Calculated properties

DFT (r2SCAN) run on Ta2NbCoWMo4 (Cm) finished: N(E) within ~0.4 eV of E_F = 0.573 states/eV per atom, spin polarization P close to the Fermi level = 15.35 %, maximum site-projected spin moment = 1.673 μ_B
DFT (PBEsol) run on Sc2PtSn(110) (P4/mmm), 9.3-Å-thick slab finished: work function φ = 3.8 eV
hybrid DFT (HSE06) run on MgAu2Sn (Fm-3m), (110) surface, 9.5 Å film finished: theoretical energy gap = 0.0 eV
DFT (PBEsol) run on CaAuAl (P31m), neutral Ca vacancy, 27-atom cell finished: N(E) within ~0.4 eV of E_F = 0.521 states/eV per atom
hybrid DFT (HSE06) run on Ca5Pt2 (C2/c), (001) surface, 3.7 Å film finished: N(E) within ~0.2 eV of E_F = 0.353 states/eV per atom
DFT (LDA) run on Zr5Al2Sb (Fmmm) finished: N(E) within ~0.4 eV of E_F = 1.160 states/eV per atom
BEEF-vdW run on BaScAu(100) (P4/nmm), 12.0-Å-thick slab finished: N(E) within ~0.2 eV of E_F = 1.547 states/eV per atom
DFT (PBEsol) run on InGa2AlP4 (Amm2), neutral P-on-Ga antisite (site 1 of 2), 32-atom cell (remark: doubtful) finished: total magnetic moment per cell = 0.218 μ_B, maximum site-projected spin moment = 0.029 μ_B